{"formula": "BiScS3", "sg": "R3c, No. 161", "xc": "HSE06 with spin–orbit coupling", "thermopower S (undoped, T = 900 K) [μV K⁻¹]": 107}
{"formula": "SrCa2Te3", "sg": "P-3m1, No. 164", "xc": "HSE06 with spin–orbit coupling", "Seebeck coefficient along a at zero doping and T = 900 K [μV K⁻¹]": -293, "thermopower S (undoped, c direction, 900 K) [μV K⁻¹]": -295}
{"formula": "La3Si3Cl2", "sg": "C2/m, No. 12", "xc": "HSE06 with spin–orbit coupling", "600 K undoped thermopower along the axis of second-highest σ [μV K⁻¹]": 31, "900 K undoped thermopower along the axis of second-highest σ [μV K⁻¹]": 15}
{"formula": "Y3Pd2Si3", "sg": "Cmcm, No. 63", "xc": "r2SCAN with spin–orbit coupling", "remark": "The undoped crystal's own electrons and holes change the coefficient by 10 μV/K or more up to 10²¹ per cm³ at 300 K, up to 10²¹ at 600 K and up to 10²¹ at 900 K, and the second set's often at heavier doping and lower temperature too. Those values hang on the overlap, and on giving electrons and holes the same relaxation time. HSE06 gives these bands no gap", "thermopower S (undoped, c direction, 600 K) [μV K⁻¹]": -5, "thermopower S (undoped, c direction, 900 K) [μV K⁻¹]": -8}
{"formula": "BaYCuSeS2", "sg": "Cmcm, No. 63", "xc": "r2SCAN with spin–orbit coupling", "thermopower S (undoped, T = 600 K) [μV K⁻¹]": -352}
{"formula": "BaAsS2", "sg": "P2_1/c, No. 14", "xc": "HSE06 with spin–orbit coupling", "Seebeck coefficient S of the undoped material in its most conductive direction at 900 K [μV K⁻¹]": -23, "900 K undoped thermopower along the axis of second-highest σ [μV K⁻¹]": -810, "intrinsic S at T = 900 K along the principal axis with the smallest σ [μV K⁻¹]": -809}
{"formula": "BaYAuSe3", "sg": "Cmcm", "xc": "HSE06 with spin–orbit coupling", "Seebeck coefficient along a at zero doping and T = 900 K [μV K⁻¹]": -154}
{"formula": "Pd2Sb", "sg": "Cmc21", "xc": "r2SCAN with spin–orbit coupling", "remark": "The undoped crystal's own electrons and holes change the coefficient by 10 μV/K or more up to 10²¹ per cm³ at 300 K, up to 10²¹ at 600 K and up to 10²¹ at 900 K, and the second set's often at heavier doping and lower temperature too. Those values, of which some even have their sign reversed, hang on the overlap, and on giving electrons and holes the same relaxation time. HSE06 gives these bands no gap", "thermopower S (undoped, c direction, 300 K) [μV K⁻¹]": -8, "thermopower S (undoped, c direction, 600 K) [μV K⁻¹]": -7, "thermopower S (undoped, c direction, 900 K) [μV K⁻¹]": -1}